We ran optB88-vdW//rev-vdW-DF2 on the formation of one Al adatom and one surface-bound acac ligand from Al(acac) adsorbed on Mo(321) (acac: acetylacetonate) (remark: this method puts whole depositions too far uphill) and found that its reaction energy relative to isolated adsorbed species, without coadsorbate interactions is -0.03 eV.
When the reaction Ru(C6H6)(chd) → Ru(C6H6)* + chd (Ru(C6H6)(chd) = (benzene)(1,3-cyclohexadiene)ruthenium) on a-Ta2O5 with a surface OH coverage of 4.7 per nm² (surface cell area 1.27 nm²) is calculated with r²SCAN+rVV10 (remark: not checked against measurements; one patch of a glass that a learned potential made; the slab has a lower form), the ΔE, separated reactants → adsorbed products is 0.65 eV, the overall reaction energy, separated reactants to separated products is 1.25 eV and the by-product desorption energy is 0.60 eV.
We ran HSE06-D3(BJ)//r²SCAN+rVV10 on the reaction N-H* + Ru(EtCp)2 → N-Ru(EtCp)* + EtCpH (Ru(EtCp)2 = bis(ethylcyclopentadienyl)ruthenium) at a full inhibitor layer of dichlorodimethylsilane (bound by SiMe2Cl2 + H* → SiC2H6Cl* + HCl; 2.6 per nm²) on a-Si3N4 surface bearing 4.3 NH2 groups and 4.3 NH groups per nm² (surface cell area 1.16 nm²) (remark: not checked against measurements; its edge-sharing tetrahedra may be unusually reactive; one patch of a glass that a learned potential made; the separated products may be too high; the slab has a lower form) and found that its overall reaction energy, separated reactants to separated products is 2.14 eV.
We ran optB88-vdW//r²SCAN+rVV10 on the reaction MoO2Cl2 → MoO2Cl* + Cl* at a full inhibitor layer of acetylacetone (enol) (bound by Hacac → C5H7O2* + ½ H2; 2.7 per nm²) on bare W(110) (1.48 nm² cell) (remark: not checked against measurements) and found that its ΔE, separated reactants → adsorbed products is -2.02 eV.